compound, symmetry, system, functional, remark, result
cubic Y2O3, Ia-3, "interstitial H next to interstitial H, charge 0, C1 symmetry", DFT-r2SCAN, the structure may be metastable in r2SCAN, shortest H–O bond length at the defect 0.982 Å; H···O distance to the nearest acceptor faced by the defect's H nearest to O 2 Å; shortest H–Y bond length at the defect 2.194 Å; net integrated spin magnetization 0 μ_B
MgO, Fm-3m, "Li on Mg's site next to interstitial H, charge 0, Cs symmetry", RPBE at r²SCAN's lattice, -, bond length r(H–O) in the defect centre 0.983 Å; d(H···O) from the defect H to the closest acceptor it faces 1.976 Å; bond length r(Li–H) in the defect centre 1.721 Å
HfSiO₄, No. 141, "defect pair of an interstitial H atom and La on the Hf site, defect charge 0, C1 point symmetry", DFT-r2SCAN, -, H-O bond distance at the defect in the 96-site cell with one k-point 0.998 Å; H···O separation between the defect's hydrogen atom and the nearest acceptor it points towards in the 96-site cell with a single k-point 1.815 Å; net integrated spin magnetization 0 μ_B
hexagonal La₂O₃, -, "defect pair of an interstitial H atom and Y on the La site, defect charge +1, C1 point symmetry", RPBE at r²SCAN's lattice, -, bond length r(H–O) in the defect centre 0.987 Å; d(H···O) from the defect H to the closest acceptor it faces 1.907 Å